First-principles data

Compound	Space group	Case	Method	Remark	Result
gallium arsenide (GaAs)	-	O<sub>i</sub> center, in the q = 0 charge state	r2SCAN	such values missed their lab check, which had only other elements; one k-point can split like atoms by about 0.3 eV	defect-induced change in the 2p binding energy of one gallium atom 1.8 Å from the center of the defect (initial-state model, relative to the perfect crystal) -0.75 eV; defect-induced change in the 2p binding energy of one gallium atom 3.0 Å from the center of the defect (initial-state model, relative to the perfect crystal) -0.17 eV; defect-induced change in the 2p binding energy of one gallium atom 3.1 Å from the center of the defect (initial-state model, relative to the perfect crystal) -0.17 eV; initial-state Ga 2p core-level binding-energy shift relative to the perfect crystal (single atom 3.6 Å from the defect center, lower value of the 2 inequivalent sites at that distance) -0.09 eV; initial-state ΔE<sub>B</sub>(Ga 2p) w.r.t. perfect crystal (one atom at r = 3.6 Å from defect center, higher-valued of 2 site types at this r) 0.04 eV; defect-induced change in the 2p binding energy of one gallium atom 3.7 Å from the center of the defect (initial-state model, relative to the perfect crystal) 0.04 eV
beta-Ga<sub>2</sub>O<sub>3</sub>	#12	N<sub>O</sub>-N<sub>O</sub> associate, charge state +2, at the O site coordinated by 3 Ga at 1.84–1.94 Å	r2SCAN	such values missed their lab check, which had only other elements	Ga 2p core-electron binding energy shift ΔCEBE referenced to defect-free bulk (initial-state model, mean of 2 atoms at a distance of 2.3 Å from the defect centre) 0.97 eV; Ga 2p core-electron binding energy shift ΔCEBE referenced to defect-free bulk (initial-state model, mean of 2 atoms at a distance of 2.5 Å from the defect centre) 0.92 eV; Ga 2p core-electron binding energy shift ΔCEBE referenced to defect-free bulk (initial-state model, mean of 2 atoms at a distance of 3.1 Å from the defect centre) 0.62 eV; Ga 2p core-electron binding energy shift ΔCEBE referenced to defect-free bulk (initial-state model, mean of 2 atoms at a distance of 3.5 Å from the defect centre) 1.13 eV
gallium nitride (GaN)	-	S<sub>N</sub>-Vac<sub>N</sub> associate, in the q = 0 charge state	r2SCAN	such values missed their lab check, which had only other elements	defect-induced change in the 2p binding energy of one gallium atom 1.4 Å from the center of the defect (initial-state model, relative to the perfect crystal) 0.26 eV; Ga 2p core-electron binding energy shift ΔCEBE referenced to defect-free bulk (initial-state model, mean of 2 atoms at a distance of 2.4 Å from the defect centre) -0.04 eV; defect-induced change in the 2p binding energy of one gallium atom 2.5 Å from the center of the defect (initial-state model, relative to the perfect crystal) 0.40 eV; defect-induced change in the 2p binding energy of one gallium atom 3.2 Å from the center of the defect (initial-state model, relative to the perfect crystal) 0.04 eV; Ga 2p core-electron binding energy shift ΔCEBE referenced to defect-free bulk (initial-state model, mean of 2 atoms at a distance of 3.4 Å from the defect centre) 0.54 eV